Computed values

| crystal | symmetry | functional | crystal density [g/cm³] | E_hull (compound itself excluded from the hull) [meV/atom] | E_coh [eV per atom] | measured |
|---|---|---|---|---|---|---|
| ThCl4 (thorium chloride) | I41/amd | r2SCAN+rVV10 | 4.60 | 14 | 4.89 | density = 4.59 g/cm³ (tetragonal), cohesive energy = 4.75 eV per atom (heats of formation) |